DFT results

Formula  System  Functional  Remark  Reaction barrier measured from the adsorbed reactant [eV]
dissociation of adsorbed AlH(acac) into adsorbed AlH and adsorbed acac on Al/Sc-terminated Al3Sc(111)  acac: acetylacetonate  RPBE//rev-vdW-DF2  DFT didn't follow the whole path  1.50